Simulation summary

formula  case  theory  remark  free holes per dopant
cubic BN (F-43m) with C on 6.25% of the N sites (5.3×10²¹ cm⁻³)  periodic array of neutral dopants, at the undoped r2SCAN lattice, no spin-orbit coupling  r²SCAN  not checked against measurements  1
Be-doped AlAs (F-43m, 6.25% of Al sites substituted, 1.4×10²¹ cm⁻³)  without spin-orbit coupling, periodic arrangement of neutral dopant atoms, undoped bulk r2SCAN cell dimensions  TASK on r2SCAN geometries  not checked against measurements  1
F-43m SiGe containing 7.3×10²⁰ cm⁻³ of Cd_Ge defects (3.12% of Ge sites)  ordered alloy supercell, periodic charge-neutral doping, pristine r2SCAN lattice constants, SOC not included  TASK on r2SCAN geometries  not checked against measurements; one dopant per cell can't show mixed charge states  2